Calculations on Mg2AgAlPo4 in I-42m with r²SCAN yield a magnetic moment of 0.00 μB per atom.

With r²SCAN, we obtain for a (310)-oriented A15 Nb<sub>3</sub>In surface a surface energy σ of 2.03 J/m^2.

Calculations on CaSn<sub>2</sub>O<sub>3</sub> in Pnma with HSE06 yield a calculated minimum direct band gap of 2.35 eV.

With r²SCAN, we obtain for a (301)-oriented PuPd<sub>8</sub> surface in I4/mmm an electron work function of 4.56 eV.

With r²SCAN, we obtain for ThPt<sub>2</sub>Ge<sub>2</sub> in P4/nmm a density of 13.38 g/cc, an energy relative to competing phases of -59 meV atom⁻¹, a cohesive energy of 6.00 eV atom⁻¹ and a D(E<sub>F</sub>) of 0.34 per eV per atom.

Calculations on Cs<sub>2</sub>Th<sub>3</sub>Te<sub>6</sub> in C2/m with isotropic Eliashberg theory in r2SCAN yield a superconducting critical temperature T<sub>c</sub> (isotropic Migdal–Eliashberg, r2SCAN) of 3.0 K.

With r²SCAN, we obtain for Mg<sub>2</sub>Sn<sub>3</sub>O<sub>8</sub> in P6<sub>3</sub>mc a Debye-averaged speed of sound of 3.65 km s⁻¹, a maximum sound velocity over all directions of 7.29 km s⁻¹, a min. single-crystal sound speed (all directions) of 2.82 km s⁻¹, an acoustic impedance Z (polycrystal) of 34.8 MRayl and a minimum lattice thermal conductivity at room temperature (Cahill model) of 1.15 W/(m·K).

Calculations on TaMnPd<sub>6</sub> in P4/mmm with r²SCAN yield a volume of 15.1 Å^3/atom.

Calculations on SrFeIrO<sub>6</sub> in P312 with HSE06 yield a calculated minimum direct band gap of 1.36 eV.

In the lab, CaTeO3 (phase not stated) shows a formation enthalpy of -1123 kJ/mol, or -2.328 eV/atom. With HSE06, we obtain for CaTeO<sub>3</sub> in P2<sub>1</sub> a formation energy of -1.97 eV atom⁻¹.

With HSE06, we obtain for CaVO<sub>2</sub> in C2/m (temperature: 300) a τ<sub>4ph</sub>⁻¹/τ<sub>tot</sub>⁻¹ for heat-carrying phonons at room temperature (HSE06, Boltzmann equation) of 7.5 % and a phonon mean free path at 50% cumulative lattice thermal conductivity at room temperature (BTE, HSE06) of 63.8 nm.

Measurements on AlSb (F-43m) find a band gap of 1.63 eV (300 K, bulk). Calculations on cubic AlSb with G0W0 with spin-orbit coupling yield a calculated band gap of 1.82 eV.

With a thermal average over PBEsol's bands (fitted to HSE06's, with spin-orbit coupling), we obtain for zinc-blende BeSe in F-43m a HSE06 hole conductivity mass m*<sub>cond</sub> of 0.567 m_e.

With AMSET without the carriers' screening of phonons (r2SCAN's bands fitted to HSE06's, with spin-orbit coupling), we obtain for AgGa<sub>2</sub>AsSe<sub>2</sub> in I-4m2 a polar optical phonon (POP) fraction of intrinsic electron scattering at 600 K of 95 %, a thermoelectric power factor (PF) anisotropy ratio, best/worst axis, with electron doping optimised for the best axis (AMSET, T = 600 K) of 1.4, an AMSET power factor at 600 K and optimal electron doping along the most favourable axis of 7.9 μW/(cm K²), an electrical conductivity at an electron concentration of 10¹⁹ cm⁻³ and 600 K (AMSET) of 401 S/cm and an AMSET-calculated mobility at 600 K for an electron concentration of 10¹⁹ cm⁻³ of 250 cm²/Vs.

With r²SCAN, we obtain for Tb2Hf2O5Se2 in I4/mmm a highest principal lattice thermal conductivity (LTC) at room temperature from an r2SCAN phonon BTE calculation of 6.70 W/(m·K).

Calculations on delta-Lu<sub>6</sub>UO<sub>12</sub> with AMSET without the carriers' screening of phonons (r2SCAN's bands fitted to HSE06's, with spin-orbit coupling) yield a Seebeck coefficient calculated with AMSET at 900 K and an electron concentration of 10¹⁹ cm⁻³ of -570 uV/K, a Fröhlich scattering rate for electrons in the pristine material at 900 K of 0 per ps and a polar optical phonon (POP) fraction of intrinsic electron scattering at 900 K of 0.00 %.

With r2SCAN+rVV10, we obtain for In<sub>3</sub>Se<sub>4</sub> in P-43m a reflectance contrast between polarisations at 633 nm of 0 points, a mean imaginary relative permittivity ε″ due to interband transitions in the 800–2500 nm range of 0.6, a volume-normalized absorption cross-section of a small spherical particle in water, averaged over λ = 700–1350 nm of 16.0 μm² per μm³ and a volume-normalized absorption cross-section of a small spherical particle in water, averaged over λ = 400–700 nm of 2.4 μm² per μm³.

With r²SCAN, we obtain for V<sub>6</sub>SiC<sub>3</sub> in P2<sub>1</sub>/m a mean imaginary relative permittivity ε″ due to interband transitions in the 800–2500 nm range of 43.4, a volume-normalized absorption cross-section of a small spherical particle in water, averaged over λ = 700–1350 nm of 4.4 μm² per μm³ and a volume-normalized absorption cross-section of a small spherical particle in water, averaged over λ = 400–700 nm of 14.3 μm² per μm³.

Calculations on defect chalcopyrite ZnGa<sub>2</sub>S<sub>4</sub> with r2SCAN with independent particles and HSE06's gap, where absorption reaches 1 per μm yield an absorption onset (α = 1 μm⁻¹) of 3.71 eV.

With r²SCAN, we obtain for LaThPb<sub>6</sub> in P4/mmm a volume of 29.8 Å^3/atom.

Calculations on Ca<sub>2</sub>Pd<sub>4</sub>As<sub>3</sub> in I-4m2 with PBEsol yield a logarithmic average phonon frequency ω<sub>log</sub> of 6.8 meV, a clean-limit London penetration depth of 74 nm, a superconducting coherence length in the clean limit of 193 nm, a superconducting gap variation over the Fermi surface of 51 % and a λ⟨ω²⟩ of 90 meV².

Calculations on Ge-I with r2SCAN+rVV10 yield a magnetic moment of 0.00 μB per atom.

With r²SCAN, we obtain for a (230)-oriented MgGa<sub>2</sub>SiN<sub>4</sub> surface in Pmn2<sub>1</sub> a surface energy σ of 1.91 J/m^2.

Calculations on Li<sub>2</sub>Sm<sub>2</sub>Si<sub>3</sub> in Cmcm with r²SCAN yield a formation energy of -0.68 eV atom⁻¹.